Simulation summary

1. monoclinic ZrO2 in P21/c, N on O's site next to Sr on Zr's site: HSE06 (remark: N_O–Sr_Zr(0) is lower with its parts further apart) metastable transition level above valence band (+1/0) 1.96 eV, metastable transition level below conduction band (+1/0) 3.33 eV
2. PdPtCuAu in P4mm, No. 99: r2SCAN field gradient Vzz (Au) 3.87 ×10²¹ V/m², field gradient's asymmetry (Au) 0.00
3. Nb-1212 (Sr2GdCu2NbO8) in I4/mcm, No. 140: r2SCAN Neel temperature 254 K
4. Mg2SiO4 in P-3m1, No. 164, P_Si, optimal growth conditions for forming the defect: r2SCAN with HSE06 band edges formation energy with Fermi level at valence band top (charge +1) -3.41 eV, formation energy with Fermi level at valence band top (charge -1) 7.91 eV
5. BaAu2Bi2 in I4/mmm, No. 139: r2SCAN+rVV10 field gradient Vzz (Au) -24.5 ×10²¹ V/m², field gradient's asymmetry (Au) 0.00
6. Sr5Ge2N6 in C2/c, No. 15, p-type transport: r2SCAN + SOC Seebeck coefficient at 600 K (doping 1e+21 per cm³) 122 μV/K
7. orthorhombic MgGeN2: r2SCAN hole polaron mass 1.9 m_e
8. Ag2HfTe3 in P2_1/m, No. 11: r2SCAN+rVV10 shifted to the HSE06 gap onset of direct absorption at 10 per μm 1.88 eV